Calculated properties

Crystal; Symmetry; Method; Remark; E_form [eV atom⁻¹]
TiPtO4; I41md; PBEsol; -; -1.83
Sn5S3Se2; C2/m; r²SCAN; -; -0.41
intermetallic TiPd2; I4/mmm; WC; -; -0.66
intermetallic Zr5W; C2/m; PET-MAD-S 1.6 (machine-learned potential); -; 0.09
In3AlSbAs3; Pm; PBEsol; -; -0.19
CrSnS2; R-3m; PBEsol; not the ground state; -0.56
Ga2InB2P5; Cm; MACE-MPA-0 (machine-learned potential); -; -0.12
Ag3TeSe3Br; R3m; r²SCAN; -; -0.21
tantalum tungsten molybdenum silicide (TaW2MoSi8); Cmmm; PET-OMat-S (machine-learned potential); -; -0.39
Ba3NbSn2O9; P-3m1; optB86b-vdW; doubtful: it includes the strain energy of another functional's geometry; -2.67
CsTlCu2Br3Cl; P1; r2SCAN+SOC; -; -1.01
titanium tantalum carbide (Ti2TaC3); Immm; PET-OMat-S (machine-learned potential); -; -0.86